Calculated properties

Q: What does DFT-r2SCAN give for AgCu$_{2}$Sn in Pm?
A: The D(E) averaged from about 0.2 eV below to about 0.2 eV above E$_{F}$ is 0.233 states/eV per atom.

Task: estimate the PW91 result for PtAl2 in I4/mmm.
Answer: D(E) averaged from about 0.2 eV below to about 0.2 eV above E$_{F}$ 0.239 states/eV per atom and ⟨v$_{F}$⟩ 9.868 10⁵ m/s

Task: estimate the DFT-PBEsol result for LiPbAs in P4$_{2}$/mmc.
Answer: D(E) averaged from about 0.2 eV below to about 0.2 eV above E$_{F}$ 0.226 states/eV per atom, VRH shear modulus G 8.25 GPa, Young's modulus E in the Hill approximation 23.01 GPa, elastic stiffness constant C$_{11}$ 66.03 GPa, elastic stiffness constant C$_{12}$ 24.63 GPa and elastic stiffness constant C$_{13}$ 26.66 GPa

Q: What does DFT-PBEsol give for Nb2O4Se in C2/m (at 6 GPa)?
A: The D(E) averaged from about 0.2 eV below to about 0.2 eV above E$_{F}$ is 0.342 states/eV per atom.

Task: estimate the revPBE result for a two-dimensional crystal of TaSnS$_{2}$Se$_{2}$ (-1.6% in-plane biaxial strain).
Answer: D(E) averaged from about 0.2 eV below to about 0.2 eV above E$_{F}$ 0.381 states/eV per atom

Task: estimate the DFT-PBEsol result for BaSrV$_{2}$O$_{6}$ in P$\bar{6}$m2 (fixed BaSrMn$_{2}$O$_{6}$ cell).
Answer: D(E) averaged from about 0.2 eV below to about 0.2 eV above E$_{F}$ 0.471 states/eV per atom, spin polarization near the Fermi level 80.58 % and maximum local spin moment 0.376 μB

Task: estimate the DFT-PBEsol result for alpha-titanium.
Answer: D(E) averaged from about 0.2 eV below to about 0.2 eV above E$_{F}$ 1.061 states/eV per atom, ⟨v$_{F}$⟩ 2.756 10⁵ m/s and energy relative to bcc -104.4 meV per atom

Q: What does DFT-PBEsol give for Zr2Au2In in P4/mbm (on the lattice of Zr2Ni2In)?
A: The D(E) averaged from about 0.2 eV below to about 0.2 eV above E$_{F}$ is 0.527 states/eV per atom.

Task: estimate the DFT-PBE result for NiPt3Si4 in Pm (+1.2% biaxial strain in the (001) plane).
Answer: D(E) averaged from about 0.2 eV below to about 0.2 eV above E$_{F}$ 0.271 states/eV per atom, E(ε) − E(0) 3.167 meV per atom and average in-plane stress (tensile positive) 2.949 GPa

Q: What does r2SCAN+rVV10 give for CoAgInSb in Pmn2$_{1}$?
A: The D(E) averaged from about 0.2 eV below to about 0.2 eV above E$_{F}$ is 0.357 states/eV per atom, the spin polarization near the Fermi level is 2.75 % and the maximum local spin moment is 1.148 μB.

Q: What does WC give for CuAl in R$\bar{3}$m?
A: The D(E) averaged from about 0.2 eV below to about 0.2 eV above E$_{F}$ is 0.340 states/eV per atom and the ⟨v$_{F}$⟩ is 8.943 10⁵ m/s.

Q: What does PBE+D3(BJ) give for L12 NbRu$_{3}$ in Pm$\bar{3}$m (ε$_{biax}$ = -2.4% in the (001) plane)?
A: The D(E) averaged from about 0.2 eV below to about 0.2 eV above E$_{F}$ is 1.093 states/eV per atom, the ⟨v$_{F}$⟩ is 4.831 10⁵ m/s, the E(ε) − E(0) is 21.32 meV per atom and the average in-plane stress (tensile positive) is -10.32 GPa.

Task: estimate the DFT (LDA) result for ZrTiGe2 in Amm2 (+2% biaxial strain in the (001) plane).
Answer: D(E) averaged from about 0.2 eV below to about 0.2 eV above E$_{F}$ 0.484 states/eV per atom, E(ε) − E(0) 9.081 meV per atom and average in-plane stress (tensile positive) 4.216 GPa

Q: What does DFT-PBEsol give for InCu$_{3}$O$_{2}$ in R$\bar{3}$m (P = 2.5 GPa)?
A: The D(E) averaged from about 0.2 eV below to about 0.2 eV above E$_{F}$ is 0.096 states/eV per atom.

Q: What does DFT-PBE give for K$_{2}$ZrWO$_{6}$ in P4/mmm (P = 12 GPa)?
A: The D(E) averaged from about 0.2 eV below to about 0.2 eV above E$_{F}$ is 0.103 states/eV per atom.

Task: estimate the DFT-r2SCAN result for ZrVMoSi6 in P2.
Answer: D(E) averaged from about 0.2 eV below to about 0.2 eV above E$_{F}$ 0.339 states/eV per atom

Task: estimate the DFT-PBE result for GdCuPb in P6$_{3}$/mmc (remark: doubtful).
Answer: D(E) averaged from about 0.2 eV below to about 0.2 eV above E$_{F}$ 0.381 states/eV per atom and spin polarization near the Fermi level -13.34 %

Task: estimate the DFT (LDA) result for MgFeO2 in R-3m.
Answer: D(E) averaged from about 0.2 eV below to about 0.2 eV above E$_{F}$ 0.438 states/eV per atom, ⟨v$_{F}$⟩ 1.955 10⁵ m/s, spin polarization near the Fermi level -100 % and maximum local spin moment 3.516 μB

Task: estimate the DFT-PBE result for PdSe2 in P63/mmc (at 3 GPa).
Answer: D(E) averaged from about 0.2 eV below to about 0.2 eV above E$_{F}$ 0.572 states/eV per atom

Q: What does DFT-PBE give for LaCu2Ge2 in I4/mmm?
A: The D(E) averaged from about 0.2 eV below to about 0.2 eV above E$_{F}$ is 0.286 states/eV per atom.

Q: What does LAK give for ordered Ta$_{0.5}$Nb$_{0.5}$Co$_{3}$ in P$\bar{6}$m2?
A: The D(E) averaged from about 0.2 eV below to about 0.2 eV above E$_{F}$ is 0.747 states/eV per atom.

Q: What does DFT-PBEsol give for Ni2InBi in P4mm?
A: The D(E) averaged from about 0.2 eV below to about 0.2 eV above E$_{F}$ is 0.435 states/eV per atom and the ⟨v$_{F}$⟩ is 5.147 10⁵ m/s.

Q: What does DFT-PBE give for InGaNAs in R3m (ε$_{biax}$ = +1.2% in the (0001) plane)?
A: The D(E) averaged from about 0.2 eV below to about 0.2 eV above E$_{F}$ is 0.274 states/eV per atom, the E(ε) − E(0) is 1.267 meV per atom and the average in-plane stress (tensile positive) is 0.972 GPa.

Q: What does revPBE give for SrAg$_{4}$PSb in R3m?
A: The D(E) averaged from about 0.2 eV below to about 0.2 eV above E$_{F}$ is 0.153 states/eV per atom.

Task: estimate the revTPSS result for PtCu$_{2}$Al$_{3}$ in Fmm2.
Answer: D(E) averaged from about 0.2 eV below to about 0.2 eV above E$_{F}$ 0.344 states/eV per atom

Q: What does DFT-r2SCAN give for Zr$_{4}$NbN$_{5}$ in R$\bar{3}$m?
A: The D(E) averaged from about 0.2 eV below to about 0.2 eV above E$_{F}$ is 0.357 states/eV per atom.

Task: estimate the DFT (LDA) result for CaMgMn$_{2}$Bi$_{4}$ in Pmm2 (remark: doubtful).
Answer: D(E) averaged from about 0.2 eV below to about 0.2 eV above E$_{F}$ 0.533 states/eV per atom

Task: estimate the DFT-PBEsol result for Pd$_{5}$CuSn$_{2}$ in Pmm2.
Answer: D(E) averaged from about 0.2 eV below to about 0.2 eV above E$_{F}$ 0.377 states/eV per atom

Q: What does revPBE give for AuZn$_{2}$ in I4/mmm (+2.25% axial strain in the [110] direction)?
A: The D(E) averaged from about 0.2 eV below to about 0.2 eV above E$_{F}$ is 0.267 states/eV per atom and the ⟨v$_{F}$⟩ is 11.92 10⁵ m/s.

Q: What does r2SCAN+rVV10 give for Pt$_{3}$Cd$_{3}$Ga$_{2}$ in Pmm2?
A: The D(E) averaged from about 0.2 eV below to about 0.2 eV above E$_{F}$ is 0.309 states/eV per atom.

Task: estimate the DFT-PBE result for CsCl-type CuZr.
Answer: D(E) averaged from about 0.2 eV below to about 0.2 eV above E$_{F}$ 1.402 states/eV per atom and ⟨v$_{F}$⟩ 2.928 10⁵ m/s

Task: estimate the DFT-PBE result for dimolybdenum nitride (Mo$_{2}$N) in R$\bar{3}$m.
Answer: D(E) averaged from about 0.2 eV below to about 0.2 eV above E$_{F}$ 0.585 states/eV per atom and ⟨v$_{F}$⟩ 3.969 10⁵ m/s